Formula	System	Functional	Remark	Additional s electron count in the atom's sphere compared with its defect-free value
a-InGaZnO4 cooled at a rate of 3 × 10¹² K/s	In atom (with a share of the trapped electrons; neighbours O at 2.06, 2.12, 2.46 and 2.51 Å; nearest metal In at 2.96 Å; 1.78 Å from the defect) at an O vacancy (charge 0; the missing O was bonded to 2 In and 1 Zn; nearest metals In at 1.8 Å, In at 1.9 Å, Zn at 2.0 Å, Ga at 3.0 Å and Zn at 3.4 Å)	r²SCAN	a learned potential made the glass	0.10